Simulation summary

Within full matrix elements in PBEsol, on HSE06's bands, BCuTe₂ in #122 (carriers: holes) is found to have a hole mobility from full matrix elements of 2900 cm²/(V s).